Ca3Hg2 in P4/mbm, no. 127 by DFT-r2SCAN → density of states within about 0.2 eV of the Fermi level 0.766 states/eV per atom
L12 Ni3Mn in Pm-3m by TPSS → density of states within about 0.2 eV of the Fermi level 0.883 states/eV per atom, spin polarisation near the Fermi level 5.18 %, largest spin moment on one atom 3.163 μB [measured: ordered moment 3.15 μB (for Mn, atomically ordered alloy, approximate value)]
SrMnCoAs2 in I-4m2, no. 119, -0.8% biaxial strain in the (001) plane by RPBE (remark: doubtful) → density of states within about 0.2 eV of the Fermi level 0.703 states/eV per atom, spin polarisation near the Fermi level -29.47 %, largest spin moment on one atom 2.117 μB
NaGe2 in P-3m1, no. 164 by PBE+D3(BJ) → density of states within about 0.2 eV of the Fermi level 0.453 states/eV per atom, mean Fermi velocity 5.008 10⁵ m/s
rock-salt SiC in Fm-3m by r²SCAN+D4 → density of states within about 0.2 eV of the Fermi level 0.090 states/eV per atom, energy relative to the P63mc structure 811.1 meV/atom
rutile NbO2 by PW91 → density of states within about 0.2 eV of the Fermi level 0.523 states/eV per atom
Au3Ag3Sn2 in Pm, +1.5% shear strain between [001] and [010] by DFT-PBEsol (remark: doubtful) → density of states within about 0.2 eV of the Fermi level 0.312 states/eV per atom
Ta2NbGe6 in C222, no. 21 by revPBE → density of states within about 0.2 eV of the Fermi level 0.400 states/eV per atom
LiNi in Pm-3m, no. 221 by WC → density of states within about 0.2 eV of the Fermi level 0.869 states/eV per atom
AuHgPbP2 in Cm, -3.6% uniaxial strain along [001], other dimensions held by DFT-PBEsol → density of states within about 0.2 eV of the Fermi level 0.382 states/eV per atom, energy relative to the unstrained cell 4.167 meV/atom, uniaxial stress, positive in tension -2.037 GPa
TiNb in R-3m, no. 166, at 5 GPa by DFT-PBE → density of states within about 0.2 eV of the Fermi level 1.581 states/eV per atom, mean Fermi velocity 4.053 10⁵ m/s
CoPt3Si4 in Pm, no. 6, +4.5% shear strain between [010] and [001] by DFT (LDA) → density of states within about 0.2 eV of the Fermi level 0.270 states/eV per atom